Calculated properties

Within r2SCAN, Nd₃ZnO (space group Cmcm, orthorhombic) is found to have a volume of 23.5 Å³/atom.